| Compound | Symmetry | System | Method | Remark | Result |
|---|---|---|---|---|---|
| tetragonal ZrTi₂C₃ | I4/mmm | (110) face, 4.4 Å thick film | HISS | - | DOS near EF (about ±0.2 eV) 0.047 states/eV per atom |
| orthorhombic SrCa₅Zn₆ | Cmmm | (010) face, 7.8 Å thick film | HSE12 | - | DOS near EF (about ±0.2 eV) 0.577 states/eV per atom |
| MnAl2Ge | Cmcm | (001) surface, 11.8 Å film | DFT (PBEsol) | - | DOS near EF (about ±0.2 eV) 0.411 states/eV per atom; near-EF spin polarization -44.65 %; largest atomic spin magnetic moment 0.690 μB |
| tetragonal V₃Cr₅ | P4/mmm | (110) face, 10.1 Å thick film | DFT (PBEsol) | - | DOS near EF (about ±0.2 eV) 0.894 states/eV per atom |
| monoclinic V₃Co₇ | C2/m | (100) face, 18.6 Å thick film | DFT (r2SCAN) | doubtful: the cells may be in different spin or electronic states, so their differences needn't come from the stated change | DOS near EF (about ±0.2 eV) 0.909 states/eV per atom |
| Ni₆Zn₂N | - | film, in (111) orientation,, ≈12-Å-thick layer with the outermost Ni substituted by Cu, indices in the ordered crystal's lattice basis | hybrid DFT (HSE06) | - | DOS near EF (about ±0.2 eV) 0.382 states/eV per atom |
| orthorhombic LaAlGe₂ | Cmcm | (001) face, 9.4 Å thick film | DFT (PBEsol) | doubtful | DOS near EF (about ±0.2 eV) 0.334 states/eV per atom |
| tetragonal Sc₂MnGe₂ | P4/mbm | (100) face, 13.0 Å thick film | hybrid DFT (HSE06) | not the ground state | DOS near EF (about ±0.2 eV) 0.375 states/eV per atom; near-EF spin polarization -1.36 %; largest atomic spin magnetic moment 4.433 μB |
| tetragonal SrAg₂GaGe | I4mm | - | PBEsol+D3(BJ) | - | DOS near EF (about ±0.2 eV) 0.405 states/eV per atom |
| tetragonal Sc₄Ru₃Si | P4/mmm | - | r2SCAN+SOC | - | DOS near EF (about ±0.2 eV) 0.487 states/eV per atom |
| rhombohedral Y₄Zn₃Al | R3̄m | (101̄0) face, 5.8 Å thick film | DFT (r2SCAN) | - | DOS near EF (about ±0.2 eV) 0.870 states/eV per atom |
| orthorhombic LaIrGe₂ | Cmcm | (001) face, 8.7 Å thick film | hybrid DFT (HSE06) | - | DOS near EF (about ±0.2 eV) 0.468 states/eV per atom |